Computed values

4H-SiC (P63mc), Sc on Si's site, 4H polytype, quasi-cubic (k) Si site, charge -1, no free-carrier scattering, 1e20 defects/cm³ / PBEsol (partly with r2SCAN force constants) + T-matrix and Boltzmann transport (remark: the same calculation in r2SCAN missed its lab check on dopants that give free carriers; the defect's scattering is probably a little low; from a small supercell, whose images affect the defect strongly) / average phonon-defect scattering rate at 2 THz: 0.36 ns⁻¹ / average phonon-defect scattering rate at 3 THz: 2.5 ns⁻¹ / average phonon-defect scattering rate at 4 THz: 18 ns⁻¹ / average phonon-defect scattering rate at 6 THz: 260 ns⁻¹ / average phonon-defect scattering rate at 8 THz: 93 ns⁻¹ / average phonon-defect scattering rate at 12 THz: 59 ns⁻¹
alpha-gallium oxide, substitutional zirconium impurity at the gallium site (ZrGa), +1 charge state, 1 × 10²⁰ defects per cm³, excluding phonon scattering by free carriers / PBEsol (partly with r2SCAN force constants) + T-matrix and Boltzmann transport (remark: the same calculation in r2SCAN missed its lab check on dopants that give free carriers; the defect's scattering is probably a little low) / average phonon-defect scattering rate at 1.5 THz: 0.56 ns⁻¹ / average phonon-defect scattering rate at 2 THz: 2.2 ns⁻¹ / average phonon-defect scattering rate at 3 THz: 46 ns⁻¹ / average phonon-defect scattering rate at 4 THz: 67 ns⁻¹ / average phonon-defect scattering rate at 6 THz: 37 ns⁻¹ / average phonon-defect scattering rate at 8 THz: 92 ns⁻¹